IrMgNd2O6 (P21/c, #14), 193Ir nuclear gamma resonance (NGR) spectrum / r2SCAN / quadrupole splitting (Ir): -4.51 mm/s / field gradient Vzz (Ir): -29.1 ×10²¹ V/m² / field gradient's asymmetry (Ir): 0.18
ZnBa2Ge2O7 (P-421m, #113), point defect Ge(Zn), in the growth that favours it most / r2SCAN with HSE06 band edges (remark: further charges may be stable) / formation energy with Fermi level in mid gap: -0.71 eV